First-principles data

* V<sub>3</sub>Cr<sub>3</sub>W<sub>2</sub> (C2, no. 5): SevenNet-l3i5 (machine-learned potential) v<sub>t</sub> (polycrystal) 2.207 km/s, Debye temperature from elastic wave velocities 313.8 K
* ordered LaZnAl<sub>0.75</sub>In<sub>0.25</sub> (Pm, no. 6): DFT-r2SCAN v<sub>t</sub> (polycrystal) 2.605 km/s, Debye temperature from elastic wave velocities 298.5 K
* CoAg<sub>2</sub>Ni<sub>6</sub>Cu<sub>6</sub> (Fmm2, no. 42): EAM (force field) v<sub>t</sub> (polycrystal) 2.195 km/s, Debye temperature from elastic wave velocities 317.9 K
* Hf6InPb (P-6m2): DFT-PBEsol v<sub>t</sub> (polycrystal) 1.812 km/s, Debye temperature from elastic wave velocities 218.5 K
* ordered GaSi<sub>0.5</sub>Ge<sub>0.5</sub>O<sub>3</sub> (P31m, no. 157): MACE-MPA-0 (machine-learned potential) v<sub>t</sub> (polycrystal) 3.603 km/s, Debye temperature from elastic wave velocities 515.0 K
* CdHgSSe (Cm): PET-OMAD-S (machine-learned potential) v<sub>t</sub> (polycrystal) 1.487 km/s, Debye temperature from elastic wave velocities 167.2 K
* Y<sub>3</sub>Ga<sub>2</sub>SnGe (Cm, no. 8): DFT-r2SCAN v<sub>t</sub> (polycrystal) 2.723 km/s, Debye temperature from elastic wave velocities 314.6 K
* Zr<sub>4</sub>AgAu<sub>3</sub>Zn<sub>8</sub> (Imm2, no. 44): PET-OMAD-S (machine-learned potential) v<sub>t</sub> (polycrystal) 2.111 km/s, Debye temperature from elastic wave velocities 277.0 K
* ordered Zr<sub>0.5</sub>Ti<sub>0.5</sub>CoGe (Pmn2<sub>1</sub>, no. 31): PET-OMat-S (machine-learned potential) v<sub>t</sub> (polycrystal) 3.187 km/s, Debye temperature from elastic wave velocities 431.0 K
* CrTiZrN<sub>3</sub> (I4mm, no. 107): DFT-PBEsol v<sub>t</sub> (polycrystal) 4.874 km/s, Debye temperature from elastic wave velocities 745.8 K
* Ba<sub>3</sub>Sr<sub>3</sub>Bi<sub>2</sub>SbCl<sub>3</sub> (Cm, no. 8): DFT-r2SCAN v<sub>t</sub> (polycrystal) 1.379 km/s, Debye temperature from elastic wave velocities 136.1 K
* Sr<sub>3</sub>CaPt<sub>2</sub>Pd (R3m, no. 160): PET-OMat-S (machine-learned potential) v<sub>t</sub> (polycrystal) 1.649 km/s, Debye temperature from elastic wave velocities 180.8 K
* Mn<sub>2</sub>Cr<sub>3</sub>WB<sub>8</sub> (C2, no. 5): PET-OMat-S (machine-learned potential) v<sub>t</sub> (polycrystal) 4.566 km/s, Debye temperature from elastic wave velocities 743.6 K
* ordered Cs<sub>0.5</sub>Rb<sub>0.5</sub>AuO (Immm, no. 71): DFT-PBEsol v<sub>t</sub> (polycrystal) 1.231 km/s, Debye temperature from elastic wave velocities 140.7 K
* NaAg<sub>3</sub>Te<sub>4</sub>O<sub>14</sub> (C2/m, no. 12): SevenNet-0 (machine-learned potential) v<sub>t</sub> (polycrystal) 2.822 km/s, Debye temperature from elastic wave velocities 395.4 K
* Mg<sub>3</sub>Hf<sub>2</sub>TiN<sub>6</sub> (C2/m, no. 12): DFT-PBEsol v<sub>t</sub> (polycrystal) 4.468 km/s, Debye temperature from elastic wave velocities 667.5 K
* MnBeTe2 (Cm): DFT-PBEsol (remark: not the ground state) v<sub>t</sub> (polycrystal) 1.962 km/s, Debye temperature from elastic wave velocities 221.4 K, hole effective mass (harmonic mean over directions) 0.300 m₀
* Ca<sub>2</sub>ZrSnPN<sub>3</sub> (Pm, no. 6): MACE-MPA-0 (machine-learned potential) v<sub>t</sub> (polycrystal) 3.315 km/s, Debye temperature from elastic wave velocities 438.3 K
* ordered Mg<sub>0.5</sub>Cd<sub>0.5</sub>Te<sub>0.75</sub>Se<sub>0.25</sub> (C2, no. 5): DFT-r2SCAN v<sub>t</sub> (polycrystal) 1.753 km/s, Debye temperature from elastic wave velocities 183.5 K
* Ba2Mg2SiGe (Pmc21): DFT-PBEsol v<sub>t</sub> (polycrystal) 2.394 km/s, Debye temperature from elastic wave velocities 262.6 K
* Zr<sub>2</sub>TiGa<sub>2</sub> (P4/mbm, no. 127): DFT-PBEsol v<sub>t</sub> (polycrystal) 3.416 km/s, Debye temperature from elastic wave velocities 427.2 K
* Ir<sub>12</sub>Ni<sub>3</sub>Ru (Immm, no. 71): PET-OMat-S (machine-learned potential) v<sub>t</sub> (polycrystal) 2.915 km/s, Debye temperature from elastic wave velocities 402.2 K
* Rh<sub>4</sub>Co (I4/m, no. 87): DFT-PBEsol v<sub>t</sub> (polycrystal) 3.580 km/s, Debye temperature from elastic wave velocities 504.3 K
* AgPdAuSn<sub>4</sub> (P2/m, no. 10): PET-MAD-S 1.6 (machine-learned potential) v<sub>t</sub> (polycrystal) 1.465 km/s, Debye temperature from elastic wave velocities 173.2 K